- Sc2Nb2Al3GaSb4 [Cm]: PBEsol density 6.546 g/cm³, mean distance to the nearest neighbour 2.812 Å, lattice constant a 7.878 Å, lattice constant b 7.963 Å, lattice constant c 7.645 Å, β of the conventional cell 104.9 °
- monoclinic HfZrS₄ [No. 10], 2D slab, 2 layers: HSEsol theoretical smallest direct gap 1.772 eV